First-principles data

Ni5PdAgBi [Amm2] / PBEsol+DMFT / computed bandgap energy 0.00 eV
Ca2TeCl2 [P-3m1] / SCAN (remark: doubtful: it includes the strain energy of another functional's geometry) / formation enthalpy -2.36 eV/atom
ScSbTe3 [Pnma], (010) slab, 4.2 Å film / DFT (PBEsol) / ionisation energy 5.50 eV
Au4Ag3 [Immm] / DFT (PBEsol) / formation enthalpy -0.06 eV/atom
Mg4RhCu [I422] / DFT (PBEsol) / elastic modulus C33 123.5 GPa / elastic modulus C44 37.44 GPa / ν_VRH 0.275 / polycrystalline longitudinal elastic wave velocity vl 5.286 km/s / isotropic aggregate VS 2.943 km/s / Debye characteristic temperature from elastic data 373.6 K
VCr2Mn [I4/mmm], Cd atom occupying a Mn lattice site (Cd_Mn), 1 in 8 / r2SCAN meta-GGA / a 4.050 angstrom / length of lattice vector c 11.47 angstrom / average distance from the impurity site to the 8 nearest atoms 2.575 angstrom / ΔV/V (per-atom volumes) 2.457 %
RuRhTe4 [P21/c], (001) surface, 12.8 Å film / HISS (remark: doubtful: it includes the strain energy of another functional's geometry) / γ_surf 0.59 J/m2
Zr2TiGeO8 [P2], Al substituting for Ge, 1 in 4 / r2SCAN+rVV10 / cell spin magnetic moment 1 μ_B / largest on-site spin moment 0.374 μ_B
WC-type ZrTe, Ag atom occupying a Zr lattice site (AgZr), 1 in 18 / PET-OMAD-S (machine-learned potential) / energy of substitution 2.34 eV
ordered Mg0.2Cd0.2Zn0.6Te, slab cut parallel to the (010) plane, about 9 Å thick (on the ordered crystal's own axes), with O for the outermost Te / optPBE-vdW / ionisation energy 5.38 eV
Y2Cu6Al [P-3m1], Sc atom occupying an Y lattice site (ScY), 1 in 6 / optB88-vdW / near-Fermi-level density of states (DOS, window half-width ≈ 0.4 eV) 0.512 states/eV per atom
ordered Rb0.5K2.5As [P3m1], (11-20) slab, 5.8 Å film / HSE06 hybrid DFT / computed bandgap energy 0.38 eV